First-principles data

formula  system  method  remark  result
antiparallel (AP) bilayer with MgBr2 above HfSe2 in the sliding transition from initial AbC AcB to final AbC BaC stacking  sites lettered from the bottom, anions in capitals, strained to a common lattice  LDA  not checked against measurements  peak sliding shear stress from the AbC AcB stacking configuration 310 MPa
a parallel bilayer of CdI2-type ZnBr2 on HfSe2 sliding from AbC AbC to AbC BcA stacking  sites lettered from the bottom, anions in capitals, strained to a common lattice  r²SCAN+rVV10  not checked against measurements; rough, as the fitted sliding curve is poor; the shear stress is rough  peak interlayer shear stress out of AbC AbC stacking 292 MPa
bilayer MoS2 (0° twist, sliding from AbA BcB to AbA CaC)  at +4% biaxial strain, sites lettered from the bottom, anions in capitals  rev-vdW-DF2  not checked against measurements  max. interlayer shear stress 536 MPa
antiparallel (AP) bilayer with SnS2 above ZrS2 in the sliding transition from initial AbC AcB to final AbC BaC stacking  sites lettered from the bottom, anions in capitals, strained to a common lattice  rev-vdW-DF2  not checked against measurements  peak sliding shear stress from the AbC AcB stacking configuration 397 MPa